DFT results

Compound; Symmetry; Case; Functional; Remark; r2SCAN activation energy for H2O dissociation from the gas phase [eV]
HfNbB3; Cmcm; (010) surface; r2SCAN; on (010), with the saddle 1.01 eV below the gas; 0.00